Calculated properties

Q: What does r2SCAN+rVV10 give for As substituting for Te (site 2 of 2) in W2S2SeTe (space group P3m1) (1 in 6)?
A: The length of lattice vector a is 3.261 angstrom, the c lattice constant is 26.32 angstrom, the average distance from the dopant site to its 3 nearest neighbors is 2.549 angstrom and the change in average atomic volume is -1.159 %.

Q: What does HSE give for an Au3 Ga1 Mg4(110) slab (space group No. 123) (6.9 Å thick film)?
A: The workfunction is 4.0 eV.

Q: What does HSE give for an As3 Ga1 In2(100) slab (space group No. 36) (8.2 Å thick film)?
A: The IP is 5.5 eV.

Task: estimate the HISS result for Pd3NiZn2 (space group Cmmm).
Answer: magnetic moment per atom 0.2 Bohr magnetons per atom

Q: What does GGA-PBEsol give for a B1 Fe1 Ir1(100) slab (space group No. 43) (8.4 Å thick film)?
A: The near-Fermi-level density of states (DOS, window half-width ≈ 0.2 eV) is 0.641 states/eV per atom, the near-EF spin polarization is -41.03 % and the largest local magnetic moment (spin contribution) is 2.708 Bohr magnetons.

Task: estimate the r2SCAN+rVV10 result for a neutral O vacancy (next to 1 Nb and 1 Ta) in K4Ta3NbO12 (space group Im-3m) (40-atom cell, from the pure elements).
Answer: formation enthalpy 6.3 eV

Task: estimate the SCAN+rVV10 result for an As1 P1 Rh1(001) slab (space group No. 14) (11.0 Å thick film) (remark: doubtful: it includes the strain energy of another functional's geometry).
Answer: γ_surf 1.5 J m-2

Task: estimate the HSE result for a neutral Zr-on-Al antisite in Zr5AlSb3 (space group P63/mcm) (36-atom cell, from the pure elements) (remark: doubtful: it includes the strain energy of another functional's geometry).
Answer: formation enthalpy 2.8 eV

Task: estimate the GGA-PBEsol result for a slab model of the (110) surface of Fe1 P4 (thickness: approx. 9 Å).
Answer: IP 5.3 eV

Q: What does PET-MAD-S 1.6 (machine-learned potential) give for Sr2LaTe3 (space group P-3m1)?
A: The lowest zone-center optical phonon frequency (negative if imaginary) is 58.36 cm^-1.

Q: What does LDA give for a sheet of HfZr2Se3Te3 (space group Cm) (1 layer)?
A: The workfunction is 5.2 eV.

Q: What does r²SCAN give for a Be1 Cl3 Tl1(110) slab (space group No. 12) (6.8 Å thick film)?
A: The γ_surf is 0.1 J m-2.

Q: What does HSE give for the (010) surface of Pd4Ni2Ge2Si (space group Amm2) (5.4 Å film)?
A: The workfunction is 4.6 eV.

Task: estimate the GGA-PBEsol result for an ordered AlP₀.₅As₀.₅(110) slab (space group No. 122) (7.9 Å thick film).
Answer: γ_surf 0.9 J m-2

Task: estimate the r2SCAN+SOC result for the (001) surface of Ti2IrGe2 (space group C2/m) (8.4 Å film).
Answer: workfunction 4.2 eV

Task: estimate the optB86b-vdW result for Cu1 Ir1 Mg3 (space group No. 63) (remark: doubtful: it includes the strain energy of another functional's geometry).
Answer: E_form -0.2 eV atom⁻¹

Task: estimate the HSE result for a neutral Ga vacancy (site 3 of 4) in YZr2Ga9 (space group P4/mmm) (24-atom cell).
Answer: near-Fermi-level density of states (DOS, window half-width ≈ 0.4 eV) 0.299 states/eV per atom

Task: estimate the SevenNet-0 (machine-learned potential) result for ordered LaZn₂In₀.₇₅Ga₀.₂₅ (space group No. 42).
Answer: K0 54 GPa

Task: estimate the HSE result for a C1 Sc5(11-20) slab (space group No. 166) (8.1 Å thick film).
Answer: near-Fermi-level density of states (DOS, window half-width ≈ 0.2 eV) 0.798 states/eV per atom

Task: estimate the WC result for MgO8Cl2 (space group P21/c).
Answer: calculated maximum bandgap in the neighbourhood of the Fermi energy 5.743 eV and calculated ε(lowest unoccupied) − ε(highest occupied) 5.743 eV

Q: What does r²SCAN give for a Ga1 Hf2 Zn2(100) slab (space group No. 127) (9.6 Å thick film)?
A: The near-Fermi-level density of states (DOS, window half-width ≈ 0.2 eV) is 0.540 states/eV per atom.

Task: estimate the r2SCAN+D3(BJ) result for Cd4I5Br3 (space group Pm).
Answer: average volume per atom 34 A^3/atom

Task: estimate the r²SCAN result for a substitutional yttrium impurity at the lanthanum site (site 3 of 4) in Al2 In1 La9 (space group No. 123) (on 1 of 18 sublattice sites).
Answer: near-Fermi-level density of states (DOS, window half-width ≈ 0.4 eV) 1.143 states/eV per atom

Q: What does MEAM (force field) give for MnFe2Co3 (space group Cmmm) (remark: without LO-TO splitting)?
A: The highest phonon wavenumber at q = 0 (without LO–TO splitting) is 300 cm^-1.

Q: What does HSE12s give for La1 Rh3 (space group No. 12)?
A: The near-Fermi-level density of states (DOS, window half-width ≈ 0.4 eV) is 0.655 states/eV per atom.

Task: estimate the BEEF-vdW result for a substitutional cobalt impurity at the nickel site in Fe4 Mn1 Ni2 Pt3 (space group No. 12) (on 1 of 6 sublattice sites) (remark: doubtful: it includes the strain energy of another functional's geometry).
Answer: substitution energy E_sub 0.5 eV

Task: estimate the GGA-PBEsol result for a neutral interstitial boron atom in Cu1 In1 (space group No. 194) (24 atoms/cell) (remark: doubtful).
Answer: near-Fermi-level density of states (DOS, window half-width ≈ 0.4 eV) 0.339 states/eV per atom

Q: What does r²SCAN give for a substitutional gold impurity at the tungsten site in O4 Sr1 W1 (space group No. 15) (on 1 of 4 sublattice sites)?
A: The total spin magnetic moment of the cell is 3 Bohr magnetons and the largest local magnetic moment (spin contribution) is 0.594 Bohr magnetons.

Q: What does MACE-MPA-0 (machine-learned potential) give for Te substituting for P in ZrIrP (space group Pnma) (1 in 8)?
A: The substitution energy E_sub is 2.5 eV.

Q: What does HSE give for a substitutional indium impurity at the germanium site in stannite-type Cu₂ZnGeTe₄ (on 1 of 4 sublattice sites) (remark: doubtful: it includes the strain energy of another functional's geometry)?
A: The substitution energy E_sub is -0.5 eV.

Task: estimate the SG4 result for a Hf5 In2 Nb1(100) slab (space group No. 139) (10.8 Å thick film) (remark: doubtful: it includes the strain energy of another functional's geometry).
Answer: γ_surf 1.8 J m-2

Task: estimate the LDA result for Au1 In2 Zr1 (space group No. 123).
Answer: near-Fermi-level density of states (DOS, window half-width ≈ 0.4 eV) 0.432 states/eV per atom